First-principles data

N-site As substitutional in a freestanding hexagonal BN sheet | rev-vdW-DF2 (remark: depends on the cell's size; not checked against measurements) | formation energy when neutral (from solid As and N2 gas) 4.86 eV
F adatom adsorbed above the outer Se atomic plane of free-standing monolayer Janus 2H-MoSSe | hybrid DFT (HSE06) (remark: not checked against measurements) | E_form (neutral, from F2 gas) -0.42 eV
substitutional Ti–Se vacancy complex, with Ti at the Mo site, in freestanding monolayer 2H-MoSe2 | r2SCAN+rVV10 (remark: a lower bound, as the guest's own compounds aren't counted; not checked against measurements) | E^f[D^0] at the Mo-rich limit, with hcp Ti as the Ti reservoir 1.07 eV | E^f[D^0] at the Se-rich limit, with hcp Ti as the Ti reservoir 0.05 eV
Re on Hf's site beside a vacancy of S in free-standing monolayer 1T-HfS2 | hybrid DFT (HSE06) (remark: a hybrid suits the metal reservoir poorly; not checked against measurements) | formation energy when neutral (from hcp Re, hcp Hf and α-S) 7.60 eV
Cl on S's site beside Cl on S's site in the same plane in free-standing monolayer 2H-WS2 | rev-vdW-DF2 (remark: a lower bound, as the guest's own compounds aren't counted; not checked against measurements) | neutral defect formation energy (W-rich, Cl from Cl2 gas) 0.15 eV | neutral defect formation energy (S-rich, Cl from Cl2 gas) 2.64 eV
hydrogen adatom on a free-standing trigonal-prismatic (2H) WSe2 monolayer | rev-vdW-DF2 (remark: the same atoms are lower as another defect; not checked against measurements) | E_form (neutral, from H2 gas) 1.95 eV
Mo-site Al in free-standing 2H-MoTe2 single layer | rev-vdW-DF2 (remark: a lower bound, as the guest's own compounds aren't counted; not checked against measurements) | formation energy at q = 0 under molybdenum-rich conditions with face-centered cubic aluminum as the Al source 2.26 eV | formation energy at q = 0 under tellurium-rich conditions with face-centered cubic aluminum as the Al source 1.73 eV
silicon occupying an interior nitrogen site in suspended monolayer WSi2N4 | rev-vdW-DF2 (remark: the same atoms are lower as another defect; not checked against measurements) | formation energy when neutral (from diamond-structure Si and N2 gas) 6.99 eV
free-standing monolayer phosphorene with an Ni adatom | rev-vdW-DF2 (remark: not checked against measurements) | formation energy for charge state q = 0, with μ_Ni from face-centered cubic Ni 0.74 eV
single Au adatom on a freestanding 1T-ZrSe2 monolayer | r2SCAN+rVV10 (remark: not checked against measurements) | formation energy for charge state q = 0, with μ_Au from face-centered cubic Au 1.80 eV
Sn on Mo's site beside a vacancy of S in free-standing monolayer 2H-MoS2 | hybrid DFT (HSE06) (remark: a lower bound, as the guest's own compounds aren't counted; not checked against measurements) | E^f[D^0] at the Mo-rich limit, with α-Sn as the Sn reservoir 5.95 eV | E^f[D^0] at the S-rich limit, with α-Sn as the Sn reservoir 4.49 eV
In-site Sb in free-standing InSe single layer | r2SCAN+rVV10 (remark: not checked against measurements) | neutral-defect formation energy with μ_Sb and μ_In from solid Sb and solid In 2.22 eV
B substitutional at the S site of freestanding single-layer 1T-SnS2 | hybrid DFT (HSE06) (remark: the same atoms are lower as another defect; not checked against measurements) | formation energy when neutral (from α-B and α-S) 4.86 eV
Rh on Pd's site in free-standing monolayer PdS2 (pentagonal) | rev-vdW-DF2 (remark: not checked against measurements) | formation energy when neutral (from fcc Rh and fcc Pd) 0.61 eV
in-plane V_Se–V_Se divacancy in free-standing monolayer 1T-PtSe2 | r2SCAN+rVV10 (remark: depends on the cell's size; not checked against measurements) | uncharged defect formation energy with solid selenium as the reservoir 4.21 eV | neutral defect formation energy (Pt-rich) 3.15 eV | neutral defect formation energy (Se-rich) 4.21 eV
O on Se's site in free-standing monolayer 1T-HfSe2 | hybrid DFT (HSE06) (remark: not checked against measurements) | neutral defect formation energy referenced to O2 gas and solid Se -2.58 eV
single K adatom on a freestanding 1T-ZrS2 monolayer | r2SCAN+rVV10 (remark: depends on the cell's size; not checked against measurements) | formation enthalpy of the neutral defect with respect to bcc K -2.17 eV
Se-site Br in free-standing GaSe single layer | hybrid DFT (HSE06) (remark: a lower bound, as the guest's own compounds aren't counted; not checked against measurements) | formation energy of the neutral defect (Ga-rich, Br from solid Br) 0.05 eV | formation energy of the neutral defect (Se-rich, Br from solid Br) 1.47 eV